Simulation summary

## Cd3ZnSe2Te2 in P3m1, no. 156
GLLB-SC results
electron effective mass: 0.09 m0